Computed values

monoclinic Th$_3$CoPd$_2$ [P2$_1$/m] by r²SCAN => width of the hyperbolic energy window 0.00 eV, C* value in CIELAB colour space 3, lightness L* 82, colour coordinate a* -2, b* 3, minimum ħω_p over polarizations 2.52 eV
tetragonal PaHfCo$_2$ [I4/mmm] by r²SCAN => width of the hyperbolic energy window 0.00 eV, C* value in CIELAB colour space 1, lightness L* 81.1, colour coordinate a* 0.00, b* 1, minimum ħω_p over polarizations 2.45 eV